Calculated properties

formula; case; functional; remark; result
the reaction RuCl2(CO)3* → RuCl2(CO)2* + CO* on Ru(0001) precovered with 3.9 C2H5 per nm²; 1.02 nm² cell; harmonic transition-state theory on rev-vdW-DF2; "this method missed its lab check on clean surfaces' barriers; may be too fast, as any rise to the separated fragments isn't counted"; "log10 of the forward rate coefficient in s⁻¹ at 200 °C 7.8; log10 of the forward rate coefficient in s⁻¹ at 300 °C 8.7; log10 of the forward rate coefficient in s⁻¹ at 400 °C 9.3; log10 of the reactive sticking coefficient at 300 °C, neglecting site blocking by the layer 0.0"
elementary step CHC(CF3)(O)O* + * → CHC(CF3)O* + O* on Ir(100); -; harmonic transition-state theory on optB88-vdW//rev-vdW-DF2; "the same calculation in rev-vdW-DF2 missed its lab check on barriers; the barrier may be too low, as DFT didn't follow the whole path"; "log10 of the forward rate coefficient in s⁻¹ at 200 °C 12.0; log10 of the forward rate coefficient in s⁻¹ at 300 °C 12.3; log10 of the forward rate coefficient in s⁻¹ at 400 °C 12.4; log₁₀(k_−1/s⁻¹), reverse step, per site with θ = 1 for each reacting adsorbate, T = 300 °C 6.0"
elementary step CHCCHCHCC* + * → CCCHCHCC* + H* on Rh(100); -; harmonic transition-state theory on RPBE//rev-vdW-DF2; -; "log10 of the forward rate coefficient in s⁻¹ at 200 °C 5.6; log10 of the forward rate coefficient in s⁻¹ at 300 °C 7.0; log10 of the forward rate coefficient in s⁻¹ at 400 °C 8.0; log₁₀(k_−1/s⁻¹), reverse step, per site with θ = 1 for each reacting adsorbate, T = 300 °C 7.1"
the reaction MoCp(CO)2(NO)* + O* → MoCp(CO)(NO)* + CO2* on Mo(321) precovered with 10.8 O per nm²; 1.67 nm² cell; harmonic transition-state theory on rev-vdW-DF2; "this method missed its lab check on clean surfaces' barriers; the barrier may be too high, as the path starts above the reactants' lowest state; the layer rearranges into a higher form than its reference, and a lower one may exist; may be too fast, as any rise to the separated fragments isn't counted"; "common logarithm of the rate constant of the forward reaction in s⁻¹ per site, at 200 °C and unit coverages -18.2; common logarithm of the rate constant of the forward reaction in s⁻¹ per site, at 300 °C and unit coverages -12.7; common logarithm of the rate constant of the forward reaction in s⁻¹ per site, at 400 °C and unit coverages -8.9"
the reaction Cu(CH3N(CH3)CH2C(CH3)O)(dmap)* → Cu(dmap)* + CH3N(CH3)CH2C(CH3)O* on Al/Cu-terminated θ-CuAl2(101); dmap: 1-dimethylamino-2-propoxide; harmonic transition-state theory on optB88-vdW//rev-vdW-DF2; "the same calculation in rev-vdW-DF2 missed its lab check on barriers; a bond is so stretched that an adsorbate may be little more than its pieces"; "log10 of the forward rate coefficient in s⁻¹ at 200 °C 9.2; log10 of the forward rate coefficient in s⁻¹ at 300 °C 9.8; log10 of the forward rate coefficient in s⁻¹ at 400 °C 10.2"
CH3CH2CH2CH(ads) → CH3CH2CH2C(ads) + H(ads) on RuAl(110) with mixed Al/Ru termination; -; harmonic transition-state theory on RPBE//rev-vdW-DF2; no saddle was found on the path; "log10 of the forward rate coefficient in s⁻¹ at 200 °C 10.9; log10 of the forward rate coefficient in s⁻¹ at 300 °C 11.5; log10 of the forward rate coefficient in s⁻¹ at 400 °C 11.9; log₁₀(k_−1/s⁻¹), reverse step, per site with θ = 1 for each reacting adsorbate, T = 300 °C 3.7"
reaction cyclo[CH2CH2CHCHCH]* → CpH* + H* on Al/Cu-terminated η2-CuAl(001) (axes b < c < a); -; harmonic transition-state theory on rev-vdW-DF2; this method missed its lab check on barriers; "log10 of the forward rate coefficient in s⁻¹ at 200 °C 2.8; log10 of the forward rate coefficient in s⁻¹ at 300 °C 4.7; log10 of the forward rate coefficient in s⁻¹ at 400 °C 6.0; log₁₀(k_−1/s⁻¹), reverse step, per site with θ = 1 for each reacting adsorbate, T = 300 °C 4.7"